With r2SCAN, we obtain for the (001) facet of MnFeAl2 in I4/mmm (2 Al termination above MnFe) a work function of 4.42 eV.
Calculations on Br at the Se position (Br_Se) in Hg2P2Se6 in C2/c (Wyckoff position 8f (0.21, 0.11, 0.16), at the chemical potential limit most favorable to the defect) with r2SCAN+rVV10 with HSE06 band edges yield a formation energy with Fermi level in mid gap of 0.96 eV.